compound & space group & system & functional & remark & result \\
\hline
alpha-quartz SiO$_2$ & P3$_2$21 & point defect Al$_\text{Si}$, net spin 2 μB at charge +1 and 1 μB at charge 0 & DD-r²SCAN & - & configuration coordinate displacement ΔQ for the +1/0 transition 2.22 amu^½ Å; maximum displacement of any atom between the q = +1 and q = 0 geometries 0.19 Å \\
bare ruthenium(0001) & - & reaction MoO2Cl2 → MoO2Cl* + Cl* at a full inhibitor layer of pyridine (bound by pyridine → pyridine*; 2.5 per nm²), 1.57 nm² cell & r²SCAN+rVV10 & not checked against measurements; the inhibitors move aside, over an unknown barrier & reaction energy from the separated reactants to the adsorbed products -3.15 eV \\
cyclo-CH(O)CH$_2$CHCHCHCH_ads at the Mo(110) surface & - & - & optB88-vdW//rev-vdW-DF2 & the same calculation in rev-vdW-DF2 missed its lab check & ΔE$_f$ (vs. H$_2$O(g), CH$_4$(g), H$_2$(g)) 3.59 eV \\
a-InGaZnO$_4$ (cooling rate 270 K/ps) & - & O atom (bonded to 2 Ga and 1 Zn; 2.60 Å from the defect) at interstitial H (charge -1; as H on metal; nearest metals Zn at 1.7 Å, In at 1.9 Å, Zn at 2.6 Å, Ga at 2.8 Å and Ga at 3.0 Å) & r2SCAN & not checked against measurements; a learned potential made the glass; usually not the lowest form at this charge; without the cell's charged background, about 0.2 eV higher per unit of positive charge; with the core hole its sign may differ & initial-state O 1s core-level shift (CLS) from the mean O binding energy in the defect-free film 0.01 eV; O 1s BE shift (initial state only, same atom, defective minus pristine) -0.25 eV \\